Compound, Space group, System, Theory, Remark, Isotropic ⁴⁵Sc hyperfine coupling constant A_iso [MHz], ⁴⁵Sc dipolar hyperfine coupling constant T (A∥ = a_iso + 2T) [MHz]
monoclinic ZrO2, P21/c, "Sc on Zr's site next to a vacancy of O, charge +2, spin 1/2, on the O site with 3 Zr at a mean 2.09 Å, about C1 symmetry, nucleus: Sc with 6 O at 2.04 to 2.17 Å, part of the defect, 2.17 Å from the atom with the most spin", DFT-HSE06, transition-metal guests' couplings missed their lab check, -12.8, 1.69